Simulation summary

We ran HSE12 on Lu6As2PSb3 (space group #12) and found that its density of states within about 0.4 eV of the Fermi level is 0.088 states/eV per atom.
When WRuSiGe3 (space group Amm2) is calculated with DFT-PBEsol, the formation energy is -0.07 eV/atom.